First-principles data

K2Na2HgAs2 (R-3m, no. 166), (11-20) slab, film 13.3 angstroms in thickness
functional: r2SCAN+D3(BJ)-ATM
surface energy: 0.37 J/m²

HoCrO4 (I41/amd), (100) surface, 10.7 Å film
functional: MACE-MPA-0 (machine-learned potential)
surface energy: 0.55 J/m²

FeCo5Al4 (P4/mmm), (110) surface, 4.0 Å film
functional: PET-OMat-S (machine-learned potential)
surface energy: 2.12 J/m²

Rh2CoSb (I4/mmm), (100) surface, 3.9 Å film
functional: DFT-r2SCAN
surface energy: 1.66 J/m²

MnFeAl2 (Cmcm), (110) surface, 12.2 Å film
functional: DFT-HSE06
remark: doubtful: it includes the strain energy of another functional's geometry
surface energy: 1.21 J/m²

RbTiSe2 (C2/c, no. 15), (001) slab, film 8.3 angstroms in thickness
functional: DFT-HSE06
surface energy: 0.54 J/m²

YCuSTe (P2_1/c, no. 14), (010) slab, film 11.0 angstroms in thickness
functional: DFT-PBEsol
surface energy: 0.87 J/m²

Ti3Cu2Al4 (C2/m, no. 12), (110) slab, film 11.2 angstroms in thickness
functional: DFT-r2SCAN
surface energy: 2.06 J/m²

nickel monosilicide (Pmmn, no. 59), (100) slab, film 7.4 angstroms in thickness
functional: DFT (LDA)
remark: doubtful: it includes the strain energy of another functional's geometry
surface energy: 2.12 J/m²

Ca5Pd4Ag (P4/mmm, no. 123), (110) slab, film 7.4 angstroms in thickness
functional: DFT (LDA)
remark: doubtful: it includes the strain energy of another functional's geometry
surface energy: 0.93 J/m²

AuSnBi (P3m1, no. 156), (11-20) slab, film 8.4 angstroms in thickness
functional: DFT-HSE06
remark: doubtful: it includes the strain energy of another functional's geometry
surface energy: 0.55 J/m²

CrCo5 (Cm, no. 8), (010) slab, film 4.9 angstroms in thickness
functional: optB88-vdW
remark: doubtful: it includes the strain energy of another functional's geometry
surface energy: 3.12 J/m²

Hf2PdSi2 (Immm, no. 71), (100) slab, film 5.7 angstroms in thickness
functional: DFT-HSE06
remark: doubtful: it includes the strain energy of another functional's geometry
surface energy: 2.29 J/m²

NbPd2 (I4/mmm, no. 139), (100) slab, film 6.7 angstroms in thickness
functional: DFT-r2SCAN
surface energy: 2.51 J/m²

MgCu2Zn4 (I4/mmm, no. 139), (101) slab, film 7.7 angstroms in thickness
functional: DFT-HSE06
remark: doubtful: it includes the strain energy of another functional's geometry
surface energy: 1.13 J/m²

Nb2CoSi2 (C2/m, no. 12), (010) slab, film 7.3 angstroms in thickness
functional: DFT-HSE06
remark: doubtful: it includes the strain energy of another functional's geometry
surface energy: 3.03 J/m²

Mg2SeTe (P3m1), (11-20) surface, 13.2 Å film
functional: r2SCAN+SOC
remark: doubtful: it includes the strain energy of another functional's geometry
surface energy: 0.37 J/m²

Nb4C2SiGe (P-6m2), (11-20) surface, 4.8 Å film
functional: DFT-PBEsol
surface energy: 2.58 J/m²

RuBiAs (P21/c), (010) surface, 9.7 Å film
functional: DFT-HSE06
remark: doubtful: it includes the strain energy of another functional's geometry
surface energy: 0.86 J/m²

Ba8La (I4/mmm, no. 139), (100) slab, film 19.0 angstroms in thickness
functional: MACE-MPA-0 (machine-learned potential)
surface energy: 0.33 J/m²

SrScPd2Al (I-4m2, no. 119), (100) slab, film 4.3 angstroms in thickness
functional: r2SCAN+D3(BJ)-ATM
surface energy: 1.18 J/m²

ScSnTe (P4/nmm, no. 129), (100) slab, film 10.1 angstroms in thickness
functional: PET-MAD-S 1.6 (machine-learned potential)
surface energy: 0.84 J/m²

Hf2CuSi4 (Cmcm, no. 63), (001) slab, film 3.6 angstroms in thickness
functional: DFT-r2SCAN
remark: doubtful: it includes the strain energy of another functional's geometry
surface energy: 1.77 J/m²

ScHfTaO6 (P4_2nm, no. 102), (100) slab, film 9.6 angstroms in thickness
functional: r2SCAN+D3(BJ)-ATM
surface energy: 1.50 J/m²